First-principles data

amorphous Ga0.9Ba0.1O1.45 on 4H-SiC was studied in dielectric-dependent PBE0 (remark: a learned potential made the glass), where its theoretical forbidden gap width of the dielectric equals 5.096 eV.

Within dielectric-dependent PBE0, a GaN channel with an a-Al$_{0.9}$Hf$_{0.1}$O$_{1.13}$N$_{0.28}$ dielectric (remark: a learned potential made the glass) is found to have a theoretical forbidden gap width of the dielectric of 5.709 eV.

a Si channel with an a-SiO$_{0.44}$N$_{1.04}$ dielectric was studied in dielectric-dependent PBE0 (remark: a learned potential made the glass; this method failed its lab check), where its theoretical forbidden gap width of the dielectric equals 5.788 eV.

amorphous Hf0.9Sm0.1O1.95 on 4H-SiC was studied in dielectric-dependent PBE0 (remark: a learned potential made the glass; 4f levels left out), where its theoretical forbidden gap width of the dielectric equals 6.238 eV.

a GaP channel with an a-Si$_{0.8}$Ga$_{0.2}$O$_{1.9}$ dielectric was studied in dielectric-dependent PBE0 (remark: a learned potential made the glass; this method failed its lab check), where its theoretical forbidden gap width of the dielectric equals 8.220 eV.

a GaN channel with an a-Al$_{0.8}$Sm$_{0.2}$O$_{1.5}$ dielectric was studied in dielectric-dependent PBE0 (remark: a learned potential made the glass; 4f levels left out), where its theoretical forbidden gap width of the dielectric equals 6.766 eV.

amorphous Al0.6Si0.4O0.38N0.88 on 4H-SiC was studied in dielectric-dependent PBE0 (remark: a learned potential made the glass), where its theoretical forbidden gap width of the dielectric equals 4.968 eV.

Within dielectric-dependent PBE0, a Ga$_2$AsSb channel with an a-Al$_2$O$_3$ dielectric (remark: a learned potential made the glass; this method failed its lab check) is found to have a theoretical forbidden gap width of the dielectric of 7.250 eV.